Tl2ZnF4 (#139), +1% (001) biaxial strain / HSEsol / calculated direct gap E_g,dir 4.847 eV / median optical excitation energy 8.728 eV